Computed values

Calculations on AsGaInN (R3m) with DFT-PBEsol yield an elastic constant C33 of 179.2 GPa and an elastic constant C44 of 31.14 GPa.

Calculations on ordered Na₀.₅Li₀.₅AlSe₂ (P4/mmm) with DFT-PBE yield an elastic constant C33 of 140.7 GPa and an elastic constant C44 of 27.19 GPa.

With DFT (LDA), we obtain for wurtzite beryllium selenide an elastic constant C33 of 197.0 GPa and an elastic constant C44 of 49.23 GPa.

With DFT (LDA), we obtain for 2H-tungsten ditelluride an elastic constant C33 of 66.63 GPa, an elastic constant C44 of 29.85 GPa and a Poisson's ratio (Hill average) of 0.181.